Simulation summary

formula	symmetry	case	method	E$_{surf}$ [J m⁻²]
Ti$_7$Cr$_6$ intermetallic	#166	(10$\bar{1}$1)-oriented surface, t$_{film}$ = 4.1 Å	PBEsol	2.7